At the PET-OMAD-S (machine-learned potential) level, Ag2S2Se2SiZn (space group No. 42) (at the lattice parameters of Ag2CdSiS2Se2) (remark: without LO-TO splitting) shows a maximum zone-center phonon frequency (no LO-TO splitting) of 428 cm^-1. At the rev-vdW-DF2 level, MgTe (magnesium telluride) (space group No. 166) (biaxially strained by +1% in the (0001) plane, cell otherwise fixed) shows a strain-induced change in total energy of 1.576 meV/atom and a mean in-plane normal stress in the tension-positive convention of 0.747 GPa.